According to HSE06, RbNaZn2P2 [P-3m1] has a ρ of 3.578 g cm⁻³, an average nearest-neighbor distance of 2.691 Å, a lattice parameter along the a axis of 4.077 Å, a unit-cell edge length c of 9.710 Å and a mean bond length between the Na site and its 12 nearest neighbours of 3.164 Å.
At the r²SCAN+rVV10 level, LiAuAt<sub>2</sub> [#156] shows a calculated band gap of 0.18 eV.
At the GLLB-SC level, ordered CdS<sub>0.25</sub>Se<sub>0.5</sub>Te<sub>0.25</sub> [#115] shows a hole effective mass m<sub>h</sub>* harmonically averaged over directions of 0.258 m_0.
According to PBEsol, Ta8AlGaGe2 [P422] (-1.2% biaxial strain in the (001) plane) (remark: without LO-TO splitting) has a highest-frequency Γ mode without LO–TO splitting of 415 1/cm.
At the PET-OMat-S (machine-learned potential) level, chalcopyrite Ga<sub>0.5</sub>Al<sub>0.5</sub>N shows a formation energy per atom of -0.98 eV/atom.
According to r2SCAN, Ga<sub>3</sub>AlBAs<sub>5</sub> [#44] has a hole effective mass m<sub>h</sub>* harmonically averaged over directions of 0.166 m_0, a G<sub>Hill</sub> of 53.03 GPa, an aggregate Young's modulus Y (VRH) of 130.7 GPa, a Poisson's ratio (Voigt–Reuss–Hill average) of 0.233 and an empirical-model Hv of 8.008 GPa.
According to PBEsol, Li3RhO4 [Cmmm] has a total magnetic moment per atom of 0.00 μB/atom.
At the r2SCAN level, Mg<sub>3</sub>Hf<sub>3</sub>Ir<sub>3</sub>InGa<sub>2</sub> [#44] shows a formation energy per atom of -0.57 eV/atom.
At the r2SCAN level, Al3N2As [P3m1] shows a lowest zone-center optical phonon frequency (negative if imaginary) of 55.58 1/cm.
According to PBEsol, Be<sub>2</sub>Ta [#191] has a calculated band gap of 0.00 eV.
According to r²SCAN+rVV10, CaZrP [P4/nmm] has a volume of 21.9 Å3/atom.
According to r²SCAN+D3(BJ), HfTeHBr [#160] has a volume of 20.8 Å3/atom.
At the HSE06 level, stannite Cu2CdSiTe4 [I-42m] shows a calculated E<sub>g</sub> (direct) of 1.320 eV.
According to SOGGA, IrInS [#31] (remark: doubtful) has a mean clamped-ion dielectric constant of 23.84 and a long-wavelength index of refraction (isotropic average) of 4.882.
According to r2SCAN, MgZrCo [#63] (external pressure of 6 GPa) has a near-Fermi-level density of states (DOS, window half-width ≈ 0.2 eV) of 0.631 states/eV per atom.
At the PBEsol level, PtTeSe [#156] (remark: doubtful: it relaxed to a cell whose proportions differ from the given one's by over 8%) shows a near-Fermi-level density of states (DOS, window half-width ≈ 0.4 eV) of 0.348 states/eV per atom and a maximum phonon frequency at Γ (simulation cell) of 188.6 1/cm.
According to r2SCAN, BaSrMgAs<sub>2</sub> [#36] (external pressure of 0.5 GPa) has a static k value of 14.9.
According to r²SCAN+D3(BJ)-ATM, Pt<sub>4</sub>CuAgGa<sub>2</sub> [#65] has a formation energy per atom of -0.42 eV/atom.
At the LDA level, BaAg<sub>2</sub>SiS<sub>3</sub>Se [#1] shows a hole effective mass m<sub>h</sub>* harmonically averaged over directions of 0.407 m_0.
At the r2SCAN level, ordered Sc<sub>0.625</sub>In<sub>0.375</sub>N [#166] shows a lowest zone-center optical phonon frequency (negative if imaginary) of 62.43 1/cm, a mean phonon thermal conductivity κ<sub>ph</sub> at a temperature of 300 K of 11.13 W m-1 K-1, a c-axis phonon thermal conductivity κ<sub>ph</sub> at T = 300 K of 9.193 W m-1 K-1 and an average κ<sub>L</sub> at 300 K (isotopically pure) of 11.14 W m-1 K-1.
According to SevenNet-0 (machine-learned potential), Ca<sub>2</sub>Cu [#139] has an elastic constant C<sub>44</sub> of 14.06 GPa, a Poisson's ratio (Voigt–Reuss–Hill average) of 0.301, a polycrystalline P-wave velocity of 4.229 km s⁻¹, an isotropic aggregate V<sub>S</sub> of 2.258 km s⁻¹ and a θ<sub>D</sub> from the mean sound velocity of 246.6 K.
At the HSE12s level, PdRh<sub>2</sub> [#71] shows a near-Fermi-level density of states (DOS, window half-width ≈ 0.2 eV) of 1.172 states/eV per atom and a mean Fermi velocity ⟨v<sub>F</sub>⟩ of 3.730 10⁵ m/s.
At the LDA (VWN) level, TiNbC2 [Pmm2] shows a calculated band gap of 0.00 eV.
According to PBEsol, Sr2Ir2GaSn [P4mm] has an elastic constant C<sub>33</sub> of 60.02 GPa, an elastic constant C<sub>44</sub> of 25.12 GPa, a direction-averaged Drude plasma frequency of 2.991 eV, an unscreened plasma energy in the basal plane of 3.037 eV, an ω<sub>p</sub> ∥ c of 2.895 eV and a ρ<sub>0λ</sub> averaged over transport directions of 22.14 10⁻¹⁶ Ω m².
At the r2SCAN level, Mg2ZnCdTe4 [Pm] shows a ρ of 4.660 g cm⁻³, an average nearest-neighbor distance of 2.732 Å, a lattice parameter along the a axis of 7.420 Å, a b-axis lattice constant of 4.511 Å, a unit-cell edge length c of 7.845 Å and a β angle of the conventional unit cell of 90.08 degrees.
At the optB88-vdW level, ZrScAg8 [P4/m] shows a volume of 18.1 Å3/atom.
At the r²SCAN+D3(BJ) level, 1T-NbSe<sub>2</sub> (uniaxial strain ε = -0.75% along [1-100]) shows a calculated band gap of 0.00 eV. Experiment gives unstrained NbSe2 (P63/mmc) a band gap of 0 eV (a metal, no gap).
According to PBEsol, Ba2Pd [I4/mmm] (on the lattice of Sr2Pd) has a near-Fermi-level density of states (DOS, window half-width ≈ 0.2 eV) of 0.911 states/eV per atom and a mean Fermi velocity ⟨v<sub>F</sub>⟩ of 3.339 10⁵ m/s.
According to PBEsol, Hf<sub>3</sub>VSi<sub>2</sub> [#65] has a volume of 16.8 Å3/atom.
According to r2SCAN, In<sub>6</sub>GaP<sub>7</sub> [#160] (lattice parameters set to In<sub>6</sub>GaAs<sub>7</sub> values) has a calculated E<sub>g</sub> (direct) of 0.379 eV.
At the HISS level, ordered W<sub>0.5</sub>Mo<sub>0.5</sub>SiC<sub>2</sub> [#156] shows a bulk modulus K of 261 GPa.
According to GW (G0W0@PBEsol), RbLiZrF<sub>6</sub> [#149] has a calculated band gap of 10.96 eV.